First-principles data

orthorhombic TaVAu₆ (Cmmm, no. 65) was studied in HSE06, where its V/N equals 17.3 Å³ per atom.
Within HISS, rhombohedral ordered Ge₀.₄Si₀.₆ (R3m, no. 160) is found to have a calculated minimum direct energy gap of 2.072 eV.
Within PBEsol, tetragonal NbRh₂Cu (P4/mmm, no. 123) is found to have a ρ × λ (directional average) of 22.15 10⁻¹⁶ Ω m², a basal-plane ρλ of 21.14 10⁻¹⁶ Ω m², a ρ0λ along c of 24.49 10⁻¹⁶ Ω m², a Poisson's ratio νH in the Hill approximation of 0.307, a longitudinal wave velocity of the polycrystalline aggregate of 6.000 km/s and a polycrystalline transverse sound velocity of 3.169 km/s.
Within PBEsol, tetragonal Hf₂Zr₈CuAu (I4/mmm, no. 139) is found to have a V/N of 20.8 Å³ per atom.
tetragonal BaGaN (P4/nmm, no. 129) was studied in LDA, where its formation energy per atom equals -0.59 eV per atom.
Within r2SCAN, orthorhombic Sc₃Zr₂TiCo₆ (Cmmm, no. 65) ((001) in-plane biaxial strain of +2.4%) (remark: doubtful) is found to have a cell length a of 4.542 angstrom, a unit-cell edge length b of 13.63 angstrom, a unit cell dimension c of 6.234 angstrom, a mass density of 6.184 g/cm³, a mean nearest-neighbor separation of 2.702 angstrom and a minimum first-shell distance around Ti of 2.670 angstrom.
trigonal Mo₄Si₂CN (P3̄m1, no. 164) was studied in HSE06, where its DOS within ~0.2 eV of EF equals 0.560 states/eV per atom.
Within HISS, rhombohedral CaBiO₃ (R3, no. 146) (at a pressure of 15 GPa) is found to have a calculated minimum direct energy gap of 4.310 eV.
Within PBEsol+DMFT, orthorhombic Sr₂CuO₃ (distrontium cuprate) (Immm, no. 71) is found to have a largest instantaneous d-shell magnetic moment of 0.760 μB.
Within optPBE-vdW, tetragonal NbO (niobium monoxide) (P4/nmm, no. 129) (in the VO lattice) is found to have a DOS within ~0.2 eV of EF of 0.372 states/eV per atom and an average electron speed at the Fermi level of 6.618 10⁵ m/s.
Within PBEsol, orthorhombic Li₂Al (Cmcm, no. 63) (in the Li₂Ga lattice) is found to have a mean nearest-neighbor separation of 2.633 angstrom and a mean distance between the aluminum site and the 14 closest atoms of 2.861 angstrom.
Within r2SCAN, rhombohedral ordered Cd₀.₅Zn₀.₅S₀.₇₅Se₀.₂₅ (R3m, no. 160) is found to have a V/N of 23.2 Å³ per atom.
monoclinic Se₂I (C2/m, no. 12) was studied in LDA, where its calculated E_gap equals 0.00 eV.
orthorhombic BaCa₂ZnO₄ (Cmmm, no. 65) was studied in MACE-MPA-0 (machine-learned potential), where its V/N equals 15.1 Å³ per atom.
tetragonal BeZnS₂ (P4̄m2, no. 115) ((001) in-plane biaxial strain of +3%) was studied in PBEsol, where its V/N equals 17.0 Å³ per atom.
Within LDA, monoclinic ordered PbZnSe₁.₅Te₀.₅ (Cm, no. 8) (remark: doubtful) is found to have an electron effective mass m* of 0.21 m_e.
Within r2SCAN, tetragonal TiTa₂W₃ (P4/mmm, no. 123) is found to have a ρ(300 K) of 13.9 μΩ cm.
Within optB88-vdW, cubic CuTeF₆ (Fm3̄m, no. 225) is found to have a V/N of 17.5 Å³ per atom.
Within HSE06, trigonal SrK₂S₂ (P3̄m1, no. 164) is found to have a calculated E_gap of 3.56 eV.
Ga2AlN2P (Imm2) (+2.4% biaxial strain in the (001) plane) was studied in rMGGAC (remark: doubtful: the run may have ended in a false, metastable or unconverged electronic or spin state), where its calculated E_gap equals 1.09 eV.
Within PET-MAD-S 1.6 (machine-learned potential), trigonal LaYO₃ (lanthanum yttrium oxide) (P3̄m1, no. 164) (+2% uniaxial strain parallel to [0001]) is found to have a V/N of 15.1 Å³ per atom.
tetragonal LiZn₂GaS₄ (I4̄2m, no. 121) was studied in PBEsol, where its electron effective mass m* equals 0.22 m_e.
Within PBEsol, tetragonal Tl₂PBi (I4̄2d, no. 122) is found to have a DOS within ~0.2 eV of EF of 0.139 states/eV per atom, a GH of 13.83 GPa, a Hill-averaged Young's modulus of 37.24 GPa, a C11 of 52.40 GPa, a C12 of 34.82 GPa and a C13 of 34.15 GPa.
Within PBEsol, rhombohedral BaRu₂Sn (R3̄m, no. 166) is found to have a net spin moment of 0.17 Bohr magnetons per atom.
Within HSE06, trigonal Ge₂In₂Te₅ (P3̄m1, no. 164) is found to have a calculated E_gap of 0.00 eV.
orthorhombic Ca₂Ag₂Al (Immm, no. 71) was studied in PBEsol+SOC, where its DOS within ~0.2 eV of EF equals 0.469 states/eV per atom.
orthorhombic GaBiS₄ (Cmmm, no. 65) was studied in HISS (remark: doubtful: it relaxed to a cell whose proportions differ from the given one's by over 8%), where its softest optical mode frequency at q = 0 (negative if unstable) equals -113.3 cm-1.
Li2TlPO4 (I-42m) was studied in MACE-MPA-0 (machine-learned potential), where its V/N equals 13.1 Å³ per atom.
Within r2SCAN, rhombohedral Sc₂PO (R3̄m, no. 166) is found to have an e-ph resistivity at 300 K (I ∥ ab) of 42.05 μΩ cm, a c-axis ρe-ph at 300 K of 26.96 μΩ cm, an electron-phonon coupling constant λ of 0.663 and a mean free path le of conduction electrons at 300 K of 4.095 nm.
trigonal BaBiAsO₆ (P312, no. 149) was studied in r2SCAN, where its V/N equals 15.5 Å³ per atom.
Within DD-r2SCANH, monoclinic Rb₂Li₂SnO₄ (C2/m, no. 12) is found to have a calculated minimum direct energy gap of 6.193 eV.
trigonal ordered Hf₀.₅Ti₀.₅SnC₂ (P3m1, no. 156) was studied in GW (G0W0 from r2SCAN), where its calculated minimum direct energy gap equals 1.835 eV.